## Mo2S3Se [Pmn21]
MACE-MPA-0+D3(BJ) (machine-learned potential) results
energy relative to the ordered Pmm2 structure: 0.483 meV/atom